{"formula": "monoclinic CdMgS₂", "sg": "Pm", "xc": "BLYP", "volume [Å³/atom]": 28.4}
{"formula": "orthorhombic Cd₂BaO₃", "sg": "Immm", "xc": "r2SCAN+D3(BJ)-ATM", "highest zone-centre vibration of the computed cell [cm⁻¹]": 532.7}
{"formula": "tetragonal CrWTa₄", "sg": "P4/mmm", "xc": "DFT (PBEsol)", "density of states within about 0.2 eV of the Fermi level [states/eV per atom]": 1.055, "shear modulus (Hill average) [GPa]": 49.84, "Young's modulus (Hill average) [GPa]": 139.4, "elastic constant C11 [GPa]": 347.2, "elastic constant C12 [GPa]": 172.9, "elastic constant C13 [GPa]": 173.9}
{"formula": "monoclinic Ca₂SiF₈", "sg": "C2/m", "xc": "hybrid DFT (HSE06)", "remark": "doubtful", "hole mass (harmonic mean over directions) [m_e]": 3.293}
{"formula": "orthorhombic AuY₂Ge", "sg": "Amm2", "xc": "DFT (r2SCAN)", "volume [Å³/atom]": 23.8}
{"formula": "trigonal Ca₃Se₂Te", "sg": "P3̄m1", "xc": "PET-OMat-S+D3(BJ) (machine-learned potential)", "volume [Å³/atom]": 27.2}
{"formula": "orthorhombic SnTaHf₂", "sg": "Ama2", "xc": "DFT (PBEsol)", "bulk modulus [GPa]": 137}
{"formula": "tetragonal Fe₂BaPAs", "sg": "I4mm", "case": "+0.75% uniaxial strain along [100]", "xc": "r2SCAN+rVV10", "volume [Å³/atom]": 18.4}
{"formula": "tetragonal CaI₂", "sg": "P4₂/mnm", "experiment": "CaI2 (P-3m1): formation enthalpy -537 kJ/mol (298 K)", "xc": "PET-MAD-S 1.6 (machine-learned potential)", "formation energy [eV/atom]": -1.99}
{"formula": "rhombohedral CuNi₂PdSc₄", "sg": "R3̄m", "case": "+4.5% shear strain between [0001] and [1-100]", "xc": "HSE12s", "density of states within about 0.2 eV of the Fermi level [states/eV per atom]": 0.510, "energy relative to the unstrained cell [meV/atom]": 4.867, "shear stress [GPa]": 2.150}
{"formula": "tetragonal IrLaGeN", "sg": "P4/nmm", "xc": "DFT (PBEsol)", "bulk modulus [GPa]": 157}
{"formula": "WRh5Al4", "sg": "P4/mmm", "xc": "DFT (PBEsol)", "density of states within about 0.2 eV of the Fermi level [states/eV per atom]": 0.295, "shear modulus (Hill average) [GPa]": 127.5, "Young's modulus (Hill average) [GPa]": 323.8, "elastic constant C11 [GPa]": 415.0, "elastic constant C12 [GPa]": 125.9, "elastic constant C13 [GPa]": 170.0}
{"formula": "orthorhombic CoCsS₂", "sg": "Immm", "case": "-1.2% uniaxial strain along [001]", "xc": "DFT (PBEsol)", "remark": "without LO-TO splitting", "highest zone-center phonon [cm-1]": 422}
{"formula": "orthorhombic MgCa₃O₄", "sg": "Cmmm", "case": "-0.8% uniaxial strain along [001]", "xc": "DFT (r2SCAN)", "energy relative to the unstrained cell [meV/atom]": 0.506, "uniaxial stress, positive in tension [GPa]": -1.603}
{"formula": "tetragonal ZnSr₄O₅", "sg": "I4", "xc": "DFT (PBEsol)", "volume [Å³/atom]": 15.6}
{"formula": "orthorhombic Al₄NP₃", "sg": "Amm2", "case": "+0.75% biaxial strain in the (001) plane", "xc": "DFT (PBEsol)", "energy relative to the unstrained cell [meV/atom]": 0.672, "mean in-plane stress, positive in tension [GPa]": 0.869}